## an O vacancy with added H near the interface of amorphous Al2O3 on β-Ga2O3(-201), 3.1 Å into the amorphous Al2O3 from interface 1
DFT-r2SCAN results
remark: one site in one model; a lower structure may be missing; not checked against measurements
binding energy (positive if bound) relative to interstitial H 5.3 Å into the amorphous Al2O3 (Fermi level at the CBM of β-Ga2O3): 0.39 eV

## rutile TiO2 (space group P42/mnm), Mo on Ti's site, net spin 2 μB at charge 0 and 3 μB at charge -1, in a metastable form at charge 0
DD-r2SCAN results
remark: depends on the cell's size; the host also self-traps holes; such values missed their lab check
vertical emission energy for radiative hole capture at charge state -1: 2.02 eV
vertical optical ionization energy, hole to the valence band, initial charge state 0: 3.38 eV

## Q³ α-cristobalite SiO₂(101) surface (4.9 SiOH nm⁻²), band of the Si-O stretch of OH bonded to Hf and Si (one mode per cell) at the reacting site after the step O-Hf(C5H5)(OH)2* + H2O → O-Hf(OH)3* + CpH (earlier: HfCp(NMe2)3 binds at O-H and loses NMe2 as HNMe2, then H2O replaces the grafted group's NMe2 with OH, releasing HNMe2 (twice)), supercell cross-section 1.6 nm²
DFT-PBEsol results
remark: not checked against measurements; the product may have lower forms; rough, from few k-points
sum of the two in-plane components of the infrared intensity per cell: 88 km/mol

## O interstitial near where Al₂O₃ meets the (0001) face of Al₀.₂₅Ga₀.₇₅N, 0.9 Å into the amorphous Al2O3 from interface 1, the Ga face, (0001), of Al0.25Ga0.75N against Al2O3, bonded to 3 Al at charge +1, bonded to 3 Al at charge -2
HISS results
remark: one site in one model; the defect moves or rebonds away from this site; the same calculation in HSE06 missed its lab check
effective correlation energy U for defect charge q = -1: -0.90 eV

## Rh(111) surface carrying 1.3 adsorbed sulfur atoms per nm², with no termination before adsorption, reaction S(g) → S(surface), 0.75 nm^2 surface supercell
RPBE//r2SCAN+rVV10 results
remark: r2SCAN+rVV10 missed its lab check; r2SCAN+rVV10's magnetism here may be an artefact
average reaction energy from zero to this coverage: -4.95 eV

## amorphous In-Ga-Zn oxide (In:Ga:Zn = 3:2:1), O atom (bonded to 2 In, 1 Ga and 1 Zn; 2.77 Å from the defect) at an O vacancy with one H 2.0 Å away (charge -1; as H on metal; the missing O was bonded to 3 In and 1 Ga; the metals nearest to the vacant site are Ga at 1.8 Å, In at 1.8 Å, In at 2.2 Å, In at 2.4 Å and Ga at 3.8 Å)
DFT-r2SCAN results
remark: not checked against measurements; a learned potential made the glass; it may ionize in a larger cell; metals trap two of the electrons, and in HSE06 such forms are almost never as stable as charge +1; without the cell's charged background, about 0.2 eV higher per unit of positive charge; with the core hole its sign may differ
O 1s binding energy shift in the initial-state approximation, relative to the O mean in the pristine film: -0.36 eV
O 1s binding energy shift without final-state effects, relative to the same atom in the absence of the defect: -0.06 eV

## the aqueous cleavage of the Si-O bond of Si(OSiH3)F2-OSiH3 (a cluster model of SiO2) by OH⁻, 2 further explicit waters, etchant at 1 mol/L, associative path
PBE0-D3(BJ)/SMD//B3LYP-D4 results
remark: this method missed its lab check
G_rel of the Si–O bond-forming, H-transfer transition state TS1 (25 °C, zero at separated reactants): 29.1 kJ/mol
free energy ΔG of the reaction intermediate referenced to infinitely separated reactants (adduct, 25 °C): -53.3 kJ/mol
free energy of the second transition state (Si–O bond breaking) relative to the isolated reactants at 25 °C: 3.0 kJ/mol
relative free energy of the product complex (PC) at 25 °C, with the sum of the isolated reactants set to zero: -48.3 kJ/mol

## cubic scandium oxide, defect pair of the H interstitial and a missing Sc atom, charge 0, on the Sc site with 6 O at 2.08 to 2.16 Å, atom: O with 3 Sc at 2.01 to 2.04 Å, 2.4 Å from the defect
PBEsol ΔSCF on r2SCAN geometries results
remark: such values missed their lab check
O 1s core-level shift (CLS) referenced to the ideal bulk crystal: -0.68 eV

## HfZrO4 (space group Pc), F on O's site next to F on O's site, polar orthorhombic phase, Hf and Zr in alternate (001) planes, charge -1, spin 1/2, on the O site with 1 Hf and 2 Zr at a mean 2.11 Å and the O site with 1 Hf and 2 Zr at a mean 2.11 Å, about C1 symmetry, nucleus: Zr with 6 O at 2.09 to 2.55 Å and 1 F at 2.14 Å, 3.31 Å from the atom with the most spin
r2SCAN on HSE06 geometries results
remark: hardly checked against measurements for such a metal; this charge is never the stable one; much of the isotropic part may be the PAW potential's error; the isotropic part is numerically unsure by about 3 MHz; the orbital term is left out, and may be large; the isotropic part lacks core polarization; in a test radical the isotropic part was over 25% off the all-electron value
⁹¹Zr isotropic hyperfine coupling constant: -30.0 MHz

## SiH₃CH₃* → CH₃* + SiH₃* on tetragonal WSi₂(112) (Si-terminated) with 14.5 Si/nm² preadsorbed, cell cross-section 1.24 nm^2
optB88-vdW//rev-vdW-DF2 results
remark: not checked against measurements; the surface itself rearranges; the layer rearranges into a lower form than its reference; an adsorbed state may be short-lived; the search may have missed a lower arrangement of the layer
reaction energy with each species adsorbed separately: -1.92 eV

## ZrO₂ + 6.25 at.% Ca + 12.5 at.% Ta (cation basis), orthorhombic Pbca, antipolar, σ = 0, single SQS configuration, Zr₂₆Ta₄Ca₂O₆₄
DFT (LDA) results
remark: not checked against measurements
calculated bandgap energy (counting any defect levels): 3.21 eV

## OH adsorbed on AlN(10-10), with one OH on each top Al and one H on each top N, coverage 1.08 per nm², reacted: OH2 (with H from the surface, unbound)
HSE06-D3//r2SCAN+rVV10 results
remark: not checked against measurements; the surface is metastable, as it has a lower form; other products may be lower
reaction energy for chemisorption from the gas, with reaction at the surface (negative = exothermic): -0.87 eV